DFT results

## Ga5P2AsSb2 (space group I-4m2)
GAM results
formation enthalpy: -0.21 eV/atom

## ZrNi4Zn (space group F-43m)
r2SCAN+rVV10 results
formation enthalpy: -0.41 eV/atom

## Nb2HfTe6 (space group P-31m)
HSE06+D3(BJ) results
formation enthalpy: -0.64 eV/atom

## VMoSe4 (space group P-6m2)
rMS-RPBEl results
remark: doubtful: it includes the strain energy of another functional's geometry
formation enthalpy: -0.62 eV/atom

## NaTl4Br3I2 (space group C2/m)
DFT-PBEsol results
formation enthalpy: -0.95 eV/atom

## ordered Mg0.5Cd0.5Se (space group Cm)
DFT-r2SCAN results
formation enthalpy: -1.11 eV/atom

## GaZrHf (space group P4/nmm)
DFT-PBEsol results
formation enthalpy: -0.40 eV/atom

## Ag2AuZr (space group I-4m2)
r2SCAN+SOC results
formation enthalpy: -0.24 eV/atom

## Ta2Y4LaO12 (space group Cm)
DFT-PBEsol results
formation enthalpy: -3.39 eV/atom

## RuTi5 (space group Cmmm)
DFT-PBEsol results
formation enthalpy: -0.25 eV/atom

## Tl2YLuTe3S (space group Pm)
DFT-r2SCAN results
formation enthalpy: -1.33 eV/atom

## InAl4P2As3 (space group R3m)
PET-OMat-S (machine-learned potential) results
formation enthalpy: -0.45 eV/atom